Relaxed structures from a DFT study of a single Al adatom at a B step (with a triangular microfacet), with Ge in every second site of its edge, of Al(111)

They can include metastable forms and reference structures, such as a clean host or a free molecule. Learned potentials proposed many of the starting structures, and made any amorphous part.

A clean slab (Al94Ge2), relaxed in r2SCAN+rVV10 with the first 48 atoms held:
96
Lattice="11.284 0 0 0 13.2317 0 0 0 25.3" pbc="T T F"
Al 0 4.811 2
Al 2.821 4.811 2
Al 5.642 4.811 2
Al 8.463 4.811 2
Al 1.411 7.217 2.425
Al 4.231 7.217 2.425
Al 7.053 7.217 2.425
Al 9.874 7.217 2.425
Al 0 9.623 2.851
Al 2.821 9.623 2.851
Al 5.642 9.623 2.851
Al 8.463 9.623 2.851
Al 1.411 12.029 3.276
Al 4.231 12.029 3.276
Al 7.053 12.029 3.276
Al 9.874 12.029 3.276
Al 0 1.203 3.701
Al 2.821 1.203 3.701
Al 5.642 1.203 3.701
Al 8.463 1.203 3.701
Al 1.411 3.609 4.126
Al 4.231 3.609 4.126
Al 7.053 3.609 4.126
Al 9.874 3.609 4.126
Al 0 6.014 4.552
Al 2.821 6.014 4.552
Al 5.642 6.014 4.552
Al 8.463 6.014 4.552
Al 1.411 8.42 4.977
Al 4.231 8.42 4.977
Al 7.053 8.42 4.977
Al 9.874 8.42 4.977
Al 0 10.826 5.402
Al 2.821 10.826 5.402
Al 5.642 10.826 5.402
Al 8.463 10.826 5.402
Al 1.411 0 5.828
Al 4.231 0 5.828
Al 7.053 0 5.828
Al 9.874 0 5.828
Al 0 2.406 6.253
Al 2.821 2.406 6.253
Al 5.642 2.406 6.253
Al 8.463 2.406 6.253
Al 1.411 4.811 6.678
Al 4.231 4.811 6.678
Al 7.053 4.811 6.678
Al 9.874 4.811 6.678
Al 2.827 7.22 7.153
Al 5.636 7.22 7.153
Al 8.469 7.22 7.153
Al 11.278 7.22 7.153
Al 1.411 9.623 7.548
Al 4.231 9.618 7.546
Al 7.053 9.623 7.548
Al 9.874 9.618 7.546
Al 0.001 12.043 7.941
Al 2.82 12.043 7.941
Al 5.643 12.043 7.941
Al 8.462 12.043 7.941
Al 1.411 1.228 8.38
Al 4.231 1.232 8.391
Al 7.053 1.228 8.38
Al 9.874 1.232 8.391
Al 2.827 3.634 8.825
Al 5.636 3.634 8.825
Al 8.469 3.634 8.825
Al 11.278 3.634 8.825
Al 1.411 6.026 9.217
Al 7.053 6.026 9.217
Al 4.231 6.043 9.268
Al 9.874 6.043 9.268
Al 0.003 8.476 9.769
Al 2.819 8.476 9.769
Al 5.644 8.476 9.769
Al 8.46 8.476 9.769
Al 4.231 10.85 10.098
Al 9.874 10.85 10.098
Al 1.411 10.853 10.113
Al 7.053 10.853 10.113
Al 2.824 0.003 10.514
Al 5.639 0.003 10.514
Al 8.466 0.003 10.514
Al 11.281 0.003 10.514
Al 1.411 2.358 10.97
Al 4.231 2.38 10.995
Al 7.053 2.358 10.97
Al 9.874 2.38 10.995
Al 0.012 4.728 11.376
Al 2.809 4.728 11.376
Al 5.654 4.728 11.376
Al 8.451 4.728 11.376
Al 1.411 7.089 11.737
Al 7.053 7.089 11.737
Ge 4.231 7.036 11.777
Ge 9.874 7.036 11.777

A clean slab (Al94Ge2), relaxed in PBEsol with the first 48 atoms held:
96
Lattice="11.3542 0 0 0 13.314 0 0 0 25.4574" pbc="T T F"
Al 0 4.841 2.012
Al 2.839 4.841 2.012
Al 5.677 4.841 2.012
Al 8.516 4.841 2.012
Al 1.419 7.262 2.44
Al 4.258 7.262 2.44
Al 7.096 7.262 2.44
Al 9.935 7.262 2.44
Al 0 9.683 2.868
Al 2.839 9.683 2.868
Al 5.677 9.683 2.868
Al 8.516 9.683 2.868
Al 1.419 12.104 3.296
Al 4.258 12.104 3.296
Al 7.096 12.104 3.296
Al 9.935 12.104 3.296
Al 0 1.21 3.724
Al 2.839 1.21 3.724
Al 5.677 1.21 3.724
Al 8.516 1.21 3.724
Al 1.419 3.631 4.152
Al 4.258 3.631 4.152
Al 7.096 3.631 4.152
Al 9.935 3.631 4.152
Al 0 6.052 4.58
Al 2.839 6.052 4.58
Al 5.677 6.052 4.58
Al 8.516 6.052 4.58
Al 1.419 8.473 5.008
Al 4.258 8.473 5.008
Al 7.096 8.473 5.008
Al 9.935 8.473 5.008
Al 0 10.893 5.436
Al 2.839 10.893 5.436
Al 5.677 10.893 5.436
Al 8.516 10.893 5.436
Al 1.419 0 5.864
Al 4.258 0 5.864
Al 7.096 0 5.864
Al 9.935 0 5.864
Al 0 2.421 6.292
Al 2.839 2.421 6.292
Al 5.677 2.421 6.292
Al 8.516 2.421 6.292
Al 1.419 4.841 6.72
Al 4.258 4.841 6.72
Al 7.096 4.841 6.72
Al 9.935 4.841 6.72
Al 2.845 7.271 7.194
Al 5.671 7.271 7.194
Al 8.522 7.271 7.194
Al 11.348 7.271 7.194
Al 1.419 9.69 7.589
Al 4.258 9.684 7.589
Al 7.096 9.69 7.589
Al 9.935 9.684 7.589
Al 0.002 12.124 7.986
Al 2.837 12.124 7.986
Al 5.679 12.124 7.986
Al 8.514 12.124 7.986
Al 1.419 1.245 8.427
Al 7.096 1.245 8.427
Al 4.258 1.251 8.439
Al 9.935 1.251 8.439
Al 2.844 3.668 8.875
Al 5.671 3.668 8.875
Al 8.521 3.668 8.875
Al 11.348 3.668 8.875
Al 1.419 6.077 9.267
Al 4.258 6.092 9.314
Al 7.096 6.077 9.267
Al 9.935 6.092 9.314
Al 0.003 8.547 9.827
Al 2.836 8.547 9.827
Al 5.68 8.547 9.827
Al 8.513 8.547 9.827
Al 1.419 10.938 10.168
Al 4.258 10.932 10.157
Al 7.096 10.938 10.168
Al 9.935 10.932 10.157
Al 2.842 0.019 10.57
Al 5.673 0.019 10.57
Al 8.52 0.019 10.57
Al 11.35 0.019 10.57
Al 1.419 2.39 11.035
Al 7.096 2.39 11.035
Al 4.258 2.412 11.059
Al 9.935 2.412 11.059
Al 0.012 4.776 11.434
Al 2.827 4.776 11.434
Al 5.689 4.776 11.434
Al 8.504 4.776 11.434
Ge 4.258 7.1 11.819
Ge 9.935 7.1 11.819
Al 1.419 7.154 11.797
Al 7.096 7.154 11.797

A clean slab (Al94Ge2), relaxed in RPBE with the first 48 atoms held:
96
Lattice="11.4993 0 0 0 13.4841 0 0 0 25.7827" pbc="T T F"
Al 0 4.903 2.038
Al 2.875 4.903 2.038
Al 5.75 4.903 2.038
Al 8.625 4.903 2.038
Al 1.437 7.355 2.472
Al 4.312 7.355 2.472
Al 7.187 7.355 2.472
Al 10.062 7.355 2.472
Al 0 9.807 2.905
Al 2.875 9.807 2.905
Al 5.75 9.807 2.905
Al 8.625 9.807 2.905
Al 1.437 12.258 3.338
Al 4.312 12.258 3.338
Al 7.187 12.258 3.338
Al 10.062 12.258 3.338
Al 0 1.226 3.772
Al 2.875 1.226 3.772
Al 5.75 1.226 3.772
Al 8.625 1.226 3.772
Al 1.437 3.677 4.205
Al 4.312 3.677 4.205
Al 7.187 3.677 4.205
Al 10.062 3.677 4.205
Al 0 6.129 4.638
Al 2.875 6.129 4.638
Al 5.75 6.129 4.638
Al 8.625 6.129 4.638
Al 1.437 8.581 5.072
Al 4.312 8.581 5.072
Al 7.187 8.581 5.072
Al 10.062 8.581 5.072
Al 0 11.033 5.505
Al 2.875 11.033 5.505
Al 5.75 11.033 5.505
Al 8.625 11.033 5.505
Al 1.437 0 5.939
Al 4.312 0 5.939
Al 7.187 0 5.939
Al 10.062 0 5.939
Al 0 2.452 6.372
Al 2.875 2.452 6.372
Al 5.75 2.452 6.372
Al 8.625 2.452 6.372
Al 1.437 4.903 6.806
Al 4.312 4.903 6.806
Al 7.187 4.903 6.806
Al 10.062 4.903 6.806
Al 2.883 7.365 7.288
Al 5.742 7.365 7.288
Al 8.632 7.365 7.288
Al 11.491 7.365 7.288
Al 1.437 9.811 7.68
Al 4.312 9.806 7.681
Al 7.187 9.811 7.68
Al 10.062 9.806 7.681
Al 0.002 12.284 8.077
Al 2.873 12.284 8.077
Al 5.752 12.284 8.077
Al 8.623 12.284 8.077
Al 1.437 1.268 8.531
Al 4.312 1.275 8.544
Al 7.187 1.268 8.531
Al 10.062 1.275 8.544
Al 2.882 3.723 8.985
Al 5.743 3.723 8.985
Al 8.631 3.723 8.985
Al 11.492 3.723 8.985
Al 1.437 6.159 9.382
Al 4.312 6.183 9.448
Al 7.187 6.159 9.382
Al 10.062 6.183 9.448
Al 0.003 8.664 9.96
Al 2.872 8.664 9.96
Al 5.753 8.664 9.96
Al 8.621 8.664 9.96
Al 1.437 11.09 10.277
Al 4.312 11.082 10.267
Al 7.187 11.09 10.277
Al 10.062 11.082 10.267
Al 2.879 0.024 10.697
Al 5.746 0.024 10.697
Al 8.628 0.024 10.697
Al 11.495 0.024 10.697
Al 1.437 2.421 11.174
Al 4.312 2.442 11.2
Al 7.187 2.421 11.174
Al 10.062 2.442 11.2
Al 0.012 4.831 11.575
Al 2.863 4.831 11.575
Al 5.762 4.831 11.575
Al 8.612 4.831 11.575
Al 1.437 7.234 11.948
Al 7.187 7.234 11.948
Ge 4.312 7.186 12.021
Ge 10.062 7.186 12.021
